Calculated properties

Cs2UIBr5 in I4mm, no. 107 / r²SCAN+U shifted to the HSE06 gap / refractive index at 589 nm (across c): 1.82 / refractive index at 589 nm (along c): 1.85
Sc6NiZn5 in Cmmm, no. 65 / r²SCAN / bulk modulus: 87 GPa
LaP5O14 (lanthanum pentaphosphate) in P2_1/c, no. 14 / r²SCAN with spin–orbit coupling / valence spin splitting: 0.00 meV / valence spin splitting coefficient α: 0.00 eV Å / conduction spin splitting: 0.00 meV / conduction spin splitting coefficient α: 0.00 eV Å
Na3In3USe8 in R-3m, no. 166 / r²SCAN+rVV10 / field gradient Vzz (Na): 0.24 ×10²¹ V/m² / field gradient's asymmetry (Na): 0.62 / quadrupole coupling size (Na): 0.603 MHz / highest NQR line (Na): 0.320 MHz / field gradient Vzz (In): -1.59 ×10²¹ V/m² / field gradient's asymmetry (In): 0.58
CaRuO4 in Pbcn, no. 60 / r²SCAN shifted to the HSE06 gap / refractive index at long wavelengths: 2.39 / electronic permittivity: 5.71 / refractive index at 589 nm: 2.85 / birefringence at long wavelengths: 0.123 / birefringence at 589 nm: 0.373 / onset of direct absorption at 1 per μm: 2.16 eV
V6Mo2Mn in C2/m, no. 12 / r²SCAN / largest spin moment within a sphere: 1.69 μB
C14H12Br2O2 in C2/c, no. 15 / r²SCAN+rVV10 / electron mass (at 5° from c): 3.3 m_e / electron mass (at 5° from the normal to the bc plane): 8.4 m_e / electron mass (along b): 10 m_e
Rh5Ir in Amm2, no. 38 / r²SCAN / states at the Fermi level: 1.49 per eV per atom